Computed values

| formula | symmetry | system | method | result |
|---|---|---|---|---|
| MnRuSi2 | Pmma | - | DFT-r2SCAN | ε″ (interband, 0.5 eV) 32; ε″ (interband, 0.75 eV) 27; ε″ (interband, 1 eV) 21; ε″ (interband, 1.25 eV) 12; ε″ (interband, 1.5 eV) 10; ε″ (interband, 2 eV) 14 |
| PtC4O2N2H10Cl2 | P-1 | - | r2SCAN+rVV10 | first-neighbor distance r(H–O) 0.99 Å; first-neighbor distance r(H–C) 1.09 Å; first-neighbor distance r(N–C) 1.28 Å; first-neighbor distance r(N–Pt) 1.99 Å; first-neighbor distance r(H–Cl) 2.14 Å |
| Sr2CaSnN | P4/mmm | 119Sn Mössbauer spectrum | r2SCAN+rVV10 | tin isomer shift referenced to SnO2 or CaSnO3 1.95 mm/s; Sn quadrupole splitting -1.13 mm/s; Sn-site V_zz 13.6 ×10²¹ V/m²; electric field gradient asymmetry η at the tin nucleus 0.00 |
| Ti2Rh6H | Fm-3m, No. 225 | - | DFT-r2SCAN | ε″ (interband, 0.5 eV) 11; ε″ (interband, 0.75 eV) 41; ε″ (interband, 1 eV) 45; ε″ (interband, 1.25 eV) 36; ε″ (interband, 1.5 eV) 40; ε″ (interband, 2 eV) 46 |
| Cu2HfTe2Se | C2/m | - | DFT-r2SCAN | m_e* 0.49 mₑ |
| Ho3ReO7 | C2221, No. 20 | - | DFT-r2SCAN | formation energy from the elements -3.3 eV/atom |
| CaZrSb2 | R-3m, No. 166 | - | r2SCAN+rVV10 | first-neighbor distance r(Zr–Sb) 2.94 Å; first-neighbor distance r(Ca–Sb) 3.13 Å |
| Y5Mg2Fe2 | Cmce, No. 64 | - | DFT-r2SCAN | mean Bader effective charge Q_B of Y 1.14 e; mean Bader effective charge Q_B of Mg -0.89 e; mean Bader effective charge Q_B of Fe -1.96 e |
| Ba2HfTe4 | P21/m, No. 11 | - | r2SCAN+rVV10 | electron effective mass m_e* at 15° from the (001) normal 0.61 mₑ; electron effective mass along [010] 0.83 mₑ; m_e* (15° from [100]) 1.1 mₑ |
| TiTaB | Cmcm | - | DFT-r2SCAN | N_3d(E_F) of Ti in states/(eV·Ti atom) 0.80; N_5d(E_F) of Ta in states/(eV·Ta atom) 0.52; N_2p(E_F) of B in states/(eV·B atom) 0.070 |
| La5SbS4 | I4/mmm, No. 139 | - | r2SCAN+rVV10 | occupied Sb 5p band centre relative to E_F -2.52 eV; 3p orbital population per S atom (occupied states) 4.5; occupied S 3p band centre relative to E_F -4.54 eV |
| Rb2PuBr4F2 | C2/m, No. 12 | - | DFT-HSE06 | calculated E_g (direct) 2.26 eV |
| Sr4N2ICl | R-3m, No. 166 | - | r2SCAN+rVV10 | mean Bader effective charge Q_B of Sr 1.43 e; mean Bader effective charge Q_B of N -2.01 e; mean Bader effective charge Q_B of I -0.81 e; mean Bader effective charge Q_B of Cl -0.87 e |
| SbB3O6 | C2, No. 5 | - | GW (G0W0@r2SCAN) | calculated E_g (direct) 7.13 eV; quasiparticle weight at the valence band maximum 0.81; CBM quasiparticle weight Z 0.84; calculated SOC-corrected band gap 6.53 eV; calculated lowest direct energy gap with spin–orbit effects 7.08 eV |
| ZnInGaTe2S2 | C2, No. 5 | - | r2SCAN+rVV10 | valence-band separation E_v1 − E_v2 0.35 eV |
| Mg3PdIn | C2/m | - | DFT-r2SCAN | elastic constant C44 40.5 GPa; elastic constant C55 41.6 GPa; elastic constant C66 33.6 GPa; elastic constant C15 -0.6 GPa; elastic constant C25 0.6 GPa; elastic constant C35 7.4 GPa |